Simulation summary

Within ωB97M-V//ωB97X-D3(BJ), gaseous Re(OH)4 (name: tetrahydroxorhenium) is found to have an electronic energy of the quartet relative to the doublet of 0.30 eV.
Within DFT-r2SCAN, the point defect H<sub>i</sub> in β-Si<sub>3</sub>N<sub>4</sub> (charge +1, C3 symmetry, atom: the defect's H, with 1 N as neighbours) is found to have a single-atom (Einstein) wavenumber (stiffest axis, with all other atoms held) of 2348 cm-1, a single-atom (Einstein) wavenumber (middle axis, with all other atoms held) of 1352 cm-1 and a single-atom (Einstein) wavenumber (softest axis, with all other atoms held) of 1349 cm-1.
EtCp* + O* → cyclo[C(CHCH<sub>3</sub>)CHCHCHCH]* + OH* on Rh(211) was studied in rev-vdW-DF2 (remark: not checked against measurements), where its reaction energy (each species adsorbed separately) equals -0.47 eV.
The point defect Co<sub>i</sub> in zinc blende AlP was studied in G0W0 from r2SCAN + r2SCAN relaxation energies (remark: a lower state may be missing; less sure for a partly filled d or f shell; not converged with the cell's size; not checked against measurements), where its transition level above valence band (0/-1) equals 2.27 eV.
Within r2SCAN-D4//PBE0-D3(BJ), the gas-phase reaction AlHEt2 → AlEt2 + H (remark: not checked against measurements) is found to have a bond dissociation enthalpy at 298 K of 337.9 kJ/mol.
A surface Ni atom (bonded to 3 Si, and to N of the adsorbate; level with the adsorbate-free surface's top heavy atom) beside reacted NO (split into N (on Ni and Si) and O (on Si)) on bare NiSi(010), in the setting Pnma, whose b is the shortest axis (coverage 0.89 per nm²) was studied in RPBE ΔSCF on r2SCAN+rVV10 geometries (remark: its lab check passed, but had no case like this; the thin slab distorts; the surface is metastable, as it has a lower form; other products may be lower), where its core-level Ni 2p3/2 binding-energy shift (relative to the substrate's own line) equals -1.07 eV.
The etch step *AlCl + *Cl → AlCl2(g) (the Al is an adatom, and takes Cl from the terrace) on NiAl(110) with a terrace Cl coverage of 6.5 nm⁻² (periodic surface cell, 0.92 nm² in area) was studied in r2SCAN+rVV10 (remark: not checked against measurements; the open-shell product is less sure), where its reaction energy (to the separated products) equals 3.01 eV, its desorption energy of the gaseous product equals 3.14 eV and its desorption energy of the gaseous product (from its lowest adsorbed form found) equals 3.54 eV.
Within DFT-HSE06, the point defect Cu<sub>i</sub> in baddeleyite (ZrO<sub>2</sub>) (chemical potentials referenced to the elemental phases) (remark: a lower state may be missing; not checked against measurements) is found to have a formation energy with Fermi level in mid gap of 2.00 eV, a most stable charge with Fermi level in mid gap of 1 e, a formation energy with Fermi level at valence band top (charge +3) of -3.98 eV, a formation energy with Fermi level at valence band top (charge +2) of -3.14 eV, a formation energy with Fermi level at valence band top (charge +1) of -0.64 eV and a formation energy with Fermi level at valence band top (charge -1) of 8.66 eV.
an interstitial oxygen impurity at the [001]-axis Σ5 (210) symmetric tilt boundary in Cu3Au-type Al<sub>3</sub>Sc (solute coverage 2.68 atoms/nm²) was studied in PBEsol + Landauer transport (remark: the same calculation in r2SCAN missed its lab check on pure metals' clean boundaries; may not be converged), where its specific resistance added to the clean boundary's equals 0.56 fΩ m², its specific resistance equals 2.04 fΩ m², its mean electron reflection probability equals 54.2 % and its Landauer conductance per area equals 0.2652 ×10¹⁵ S/m².
Within DFT-r2SCAN, a Ga atom (bonded to 4 O at 1.81 to 1.92 Å) in amorphous phase of In-Ga-Zn-O with 4:2:3 cation stoichiometry (quenched structure 5, no defects) (remark: such values missed their lab check; a learned potential made the glass) is found to have a quadrupole coupling C_Q of ⁷¹Ga of -19.5 MHz and a field-gradient asymmetry η of 0.47.
Within r2SCAN+rVV10//PBE0-D3(BJ), the gas-phase reaction Sc2Cp4Cl2 → 2 ScCp2Cl (remark: not checked against measurements) is found to have a dissociation enthalpy at 298 K of 158.9 kJ/mol.
Within ωB97M-V//ωB97X-D3(BJ), the gas-phase dissociation In(SiMe3)Cl2⁻ → InCl2⁻ + SiMe3 (remark: not checked against measurements) is found to have a dissociation energy at 0 K of 1.13 eV.